Simulation summary

When CdSnN₂ (P-4m2) is calculated with DFT (PBE) (remark: without LO-TO splitting), the highest zone-center phonon frequency is 543 cm⁻¹.
We ran PET-OMat-S (machine-learned potential) on PtCo3Ti2Si2 (Pm) (remark: without LO-TO splitting) and found that its highest zone-center phonon frequency is 353 cm⁻¹.